Calculated properties

GW (G0W0@HSE06) predicts that KLi2F3 (Immm) (+1.6% biaxial strain in the (010) plane) has a calculated E_g^dir of 11.73 eV. HISS predicts that Sc2SnSe2S2 (Cm) has a calculated electronic band gap of 1.12 eV. HSE06 gives Pb4SnS3Se2 (Imm2) a volume of 27.3 Å³ per atom. LDA predicts that Zr2S (P63/mmc) (remark: without LO-TO splitting) has a highest Γ-point phonon frequency of 335 1/cm.